1. Mg₂AsCl (space group R3m, #160): MACE-MPA-0 (machine-learned potential) (remark: doubtful: it relaxed to a cell whose proportions differ from the given one's by over 8%; without LO-TO splitting) highest zone-center phonon 341 cm⁻¹
2. Pb₃NSb (space group Pm3̄m, #221): LDA (remark: without LO-TO splitting) highest zone-center phonon 83 cm⁻¹
3. Al3V3As8 (space group P-6): PBEsol formation energy 0.09 eV per atom
4. Na₃Li₃Sb₂ (sodium lithium antimonide) (space group P3m1, #156): PBE hole mass (harmonic mean over directions) 0.326 m_e, shear modulus (Hill average) 10.70 GPa, Young's modulus (Hill average) 27.61 GPa, elastic constant C11 40.12 GPa, elastic constant C12 22.51 GPa
5. GaIn₇N₈ (gallium indium nitride) (space group Pmm2, #25): PBEsol volume 15.0 Å³ per atom
6. Sr₃ZrTi₂O₉ (strontium zirconium titanium oxide) (space group P4/mmm, #123), (001) biaxial strain, ε = +3%: PBE lattice constant a 4.160 Å, lattice constant c 11.84 Å, density 4.812 g/cm³, mean distance to the nearest neighbour 2.167 Å, shortest distance from O to its first shell of neighbours 1.900 Å, longest distance from O to its first shell of neighbours 2.097 Å
7. WMoN₂ (tungsten molybdenum nitride) (space group P3m1, #156), 6 GPa: PBEsol volume 9.8 Å³ per atom
8. TiMo₂N₃ (titanium molybdenum nitride) (space group P6̄m2, #187): PBE (remark: doubtful: it includes the strain energy of another functional's geometry) formation energy -0.76 eV per atom
9. Pb₂ZrTiO₆ (lead zirconium titanium oxide) (space group Pmm2, #25): PBEsol (remark: doubtful) electron effective mass 1.00 electron masses
10. intermetallic CoAg₃ (space group P6̄m2, #187): MACE-MPA-0 (machine-learned potential) elastic constant C44 25.38 GPa, Poisson's ratio (Hill average) 0.351, longitudinal speed of sound in a polycrystal 3.852 km/s, transverse speed of sound in a polycrystal 1.844 km/s, elastic Debye temperature 243.0 K
11. TaReS₂Te₂ (space group P6̄m2, #187): rev-vdW-DF2 density of states within about 0.2 eV of the Fermi level 0.712 states/eV per atom
12. WSe2, sheet, +1% biaxial strain in its plane: r2SCAN hole mass (harmonic mean over directions) 0.405 m_e, energy relative to the unstrained cell 2.691 meV/atom, mean in-plane stress, positive in tension 1.514 N/m
13. Tl₂InI₃ (thallium indium iodide) (space group Cmmm, #65): WC volume 35.4 Å³ per atom
14. T2-Ta₅B₂Si: r2SCAN density of states within about 0.4 eV of the Fermi level 0.317 states/eV per atom
15. B-type Sc₂O₃, +1.5% strain applied along the [001] axis: PBEsol calculated band gap 3.45 eV; vs expt.: unstrained Sc2O3 (Ia-3): band gap 5.7 eV
16. HfSn₃Se₈ (hafnium tin selenide) (space group Cmmm, #65), 2 GPa: PBEsol longest distance from Se to its first shell of neighbours 3.082 Å, change in volume -3.053 %